NiMn2SnO6 [R3], +3% biaxial strain in the (0001) plane, other dimensions held / MACE-MPA-0 (machine-learned potential) / strain energy: 25.01 meV per atom / average of the two in-plane principal stresses (tension taken as positive): 11.22 GPa
TiSi2O6 [C222], -1.2% biaxial strain in the (100) plane / rigid-ion Morse (force field) / strain energy: 2.417 meV per atom / average of the two in-plane principal stresses (tension taken as positive): -2.066 GPa
NiAs-type molybdenum mononitride, -3% uniaxial strain along [0001] / PET-OMAD-S (machine-learned potential) / strain energy: 15.47 meV per atom / longitudinal stress in uniaxial tension (+) or compression (−): -17.17 GPa
HfSnS2Se2, nanosheet, -1% uniaxial strain in its plane, at right angles to a shortest lattice vector / PBEsol / strain energy: 0.810 meV per atom / 2D uniaxial stress σ (positive in tension): -0.618 N/m
ZrGeSi4N8 [R3m], -1% biaxial strain in the (11-20) plane / GFN1-xTB (tight binding) / strain energy: 2.832 meV per atom / average of the two in-plane principal stresses (tension taken as positive): -4.772 GPa
In2AlAsSb2 [Imm2], +3.6% biaxial strain in the (100) plane / PET-OMAD-S+D3(BJ) (machine-learned potential) / strain energy: 21.66 meV per atom / average of the two in-plane principal stresses (tension taken as positive): 3.170 GPa
Ge5Si [No. 164], -1% biaxial strain in the (0001) plane / Tersoff (force field) / strain energy: 2.678 meV per atom / average of the two in-plane principal stresses (tension taken as positive): -1.965 GPa
In2GaAl3N6 [No. 8], +0.75% biaxial strain in the (001) plane / PET-OMat-S (machine-learned potential) / strain energy: 1.296 meV per atom / average of the two in-plane principal stresses (tension taken as positive): 2.189 GPa